[mBEEF] In3 Mg8 (C2/m), (0 0 1)-oriented surface, 11.1 Å film (remark: doubtful: it includes the strain energy of another functional's geometry): surface energy σ = 0.8 J m-2
[DFT-HSE06] Ir1 Nb1 Ti1 V1 (F-43m), (1 1 0)-oriented surface, 8.7 Å film (remark: doubtful: it includes the strain energy of another functional's geometry): surface energy σ = 2.6 J m-2
[HSEsol] Cu1 Mn4 S8 (F-43m), (0 0 1)-oriented surface, 4.6 Å film (remark: not the ground state): net magnetic moment μ = 1.0 μ_B/atom
[DFT-PBEsol] In2GaN3 (P31m), neutral In vacancy (site 2 of 2), 36-atom cell (remark: doubtful: the moment doesn't fit the electron count, so bands are partly filled on this k-mesh): net spin magnetisation per cell = 2.847 μB, highest spin magnetic moment among all atomic sites = 0.373 μB
[r2SCAN+rVV10] ordered W0.5Mo0.5S1.25Te0.75 (P3m1), neutral tellurium-site vacancy (VTe) (site 2 of 3), 48-atom cell: avg. 1NN radial relaxation around the defect (+ outward, − inward) = -0.057 angstrom, maximum host-atom displacement Δr_max = 0.082 angstrom
[DFT-PBEsol] Cl5 Fe1 Tl3 (Fmmm): highest spin magnetic moment among all atomic sites = 3.294 μB
[rVV10] Bi2 In2 Sb2 Te9 (C2/m): lowest ω_opt(Γ) (< 0 if imaginary) = 27.47 cm⁻¹
[PET-OMAD-S (machine-learned potential)] Ba3 Hg1 P4 Zn1 (Cm): transverse elastic wave velocity in the polycrystal = 2.192 km s⁻¹, θD^el = 244.9 K
[DFT-r2SCAN] H6 K2 O6 Sn1 (R-3), calcium substitutional on potassium (CaK), 1 in 8: cell length a = 6.590 angstrom, lattice parameter c = 12.54 angstrom, ⟨d⟩ from the doped site to its 12 NNs = 2.637 angstrom, volumetric strain based on volume per atom = 0.539 %
[DFT-HSE06] Ca1 La2 Ru1 (C2/m): D(E) averaged from about 0.4 eV below to about 0.4 eV above EF = 0.619 states/eV per atom
[DFT-r2SCAN] Mg3CdSn2O8 (C2/m), neutral O vacancy (next to 1 Cd, 1 Mg and 2 Sn), 28-atom cell: avg. 1NN radial relaxation around the defect (+ outward, − inward) = -0.007 angstrom, maximum host-atom displacement Δr_max = 0.199 angstrom
[DFT-PBEsol] La1 Pt4 Zn1 (Cmmm), lithium substitutional on zinc (LiZn), 1 in 6: D(E) averaged from about 0.4 eV below to about 0.4 eV above EF = 0.439 states/eV per atom